First-principles data

compound & symmetry & system & theory & remark & result \\
\hline
GaRu$_3$C & Pm$\bar{3}$m & keeping the ZrRu$_3$C lattice & PET-OMat-S (machine-learned potential) & - & longitudinal speed of sound in a polycrystal 6.029 km/s; transverse speed of sound in a polycrystal 3.437 km/s; elastic Debye temperature 475.4 K \\
AgNiAl$_2$ & P$\bar{6}$m2 & - & AM05 & doubtful & density of states within about 0.2 eV of the Fermi level 0.350 states/eV per atom \\
Mg$_2$PI & R3m & - & GW (G0W0@PBE) & - & calculated band gap 2.16 eV \\
In$_6$N$_2$As$_3$Sb & P3m1 & -1% uniaxial deformation along [11$\bar{2}$0] & PET-OMat-S (machine-learned potential) & - & volume 25.7 Å³/atom \\